Within HSE06 with r2SCAN's spin-orbit shift, WSe2 on WSTe is found to have a theoretical bandgap of WSTe of 1.65 eV and a theoretical bandgap of WSe2 of 1.72 eV.

TiNBr on SnS2 was studied in r2SCAN+rVV10, where its binding energy between the layers equals 11.4 meV/Å², its vertical distance between the layers equals 3.43 Å and its interface dipole potential step equals -0.0219 eV.

Within r2SCAN+rVV10, hexagonal InN(0001)A covered by hexagonal Tc(0001) (remark: this method failed a lab check: work of separation) is found to have an ideal work of separation of 3.47 J m-2.

As measured, ZnSiAs2 (I-42d) has a smallest direct gap of 2.13 eV (300 K, A transition, electroreflectance). Within hybrid DFT (HSE06), chalcopyrite zinc silicon arsenide in I-42d, tetragonal is found to have a theoretical minimum direct band gap of 1.77 eV.

Within r2SCAN+rVV10, Fd-3m Si(110) on Pnma K2SO4(100), fit 3 is found to have an ideal work of separation of 0.394 J m-2, a shortest interatomic distance across the interface of 1.79 Å and an interfacial dipole energy of 2.06 eV.

Within r2SCAN+rVV10, P6322 CaTa4O11(11-20) on Fdd2 Sr3P4(110) is found to have an ideal work of separation of 0.956 J m-2, a shortest interatomic distance across the interface of 2.44 Å and an interfacial dipole energy of 0.525 eV.

Within r2SCAN+rVV10 with HSE06 band edges, a film of cubic Si(100) on rhombohedral CuRhO2(01-12) is found to have a valence band discontinuity ΔEv (positive if higher in Si) of 0.616 eV and a conduction band discontinuity ΔEc (positive if higher in Si) of -0.559 eV.

Within r2SCAN+rVV10 with HSE06 band edges, a film of rhombohedral CuInO2(01-12) on hexagonal CdS(10-10) is found to have a valence band discontinuity ΔEv (positive if higher in CuInO2) of 0.817 eV and a conduction band discontinuity ΔEc (positive if higher in CuInO2) of 0.312 eV.